Formula & System & Functional & Shortest Nb–ligand bond distance among the carboxyl O donors [angstrom] & Maximum Nb–O(carboxyl) bond distance [angstrom] & Shortest Nb–N(amine) bond length [angstrom] & Longest Nb–N(amine) bond length [angstrom] & Bond length R(Nb–O$_{oxo}$) [angstrom] & Nb–O(water) bond distance [angstrom] \\
\hline
[NbO(C$_{10}$H$_{13}$N$_2$O$_8$)(H$_2$O)] species in an aqueous medium & distorted pentagonal bipyramidal, singlet, ligand bound by 2 amine N and 3 carboxyl O, protonated at carboxyl O; ligand, in any protonation state: ethylenediaminetetraacetate & B3LYP-D4/C-PCM with no outer waters & 2.063 & 2.128 & 2.343 & 2.417 & 1.742 & 2.185 \\